Si₂Ge≡Ge• centre near the SiO2/relaxed Si0.5Ge0.5(001) interface, 0.5 Å into the Si0.5Ge0.5 from interface 2, total charge 0, reaction: Ge• + NH3 → Ge-NH2 + H; r²SCAN (remark: one path at one site in one model; the bonds that change differ from those named; the released atom ends up bonded, not free; not checked against measurements); energy of the transition state relative to the neutral dangling bond alone and NH3 in the gas: 0.90 eV; energy of the final state relative to the neutral dangling bond alone and NH3 in the gas: 0.50 eV
near-interfacial As-centered dangling bond (back-bond atoms: 2 Ga) in Al2O3-covered, As-terminated GaAs(001), 0.7 Å into the GaAs from interface 1, the upper As-terminated (001) face of GaAs against Al2O3, total charge 0, reaction: among the atoms of As• + NH3, a step that breaks As-As, Al-N and N-H and forms As-N, As-H and Al-N; r²SCAN (remark: one path at one site in one model; a more direct path may be much lower; not checked against measurements); energy of the transition state relative to the neutral dangling bond alone and NH3 in the gas: 2.02 eV